DFT results

We ran PBEsol on the hcp Ru(0001) / 4 atomic planes of bcc Nb(110) / hcp Ru(0001) junction (listed from the bottom up, matched at 11:9:11 surface cells, strained by up to 0.2%, each crystal's close-packed rows turned from the last one's by 5° then 5°) (remark: the same calculation in r2SCAN missed its lab check; an idealized interface) and found that its work of adhesion between the Nb and the upper Ru is 5.08 J/m2.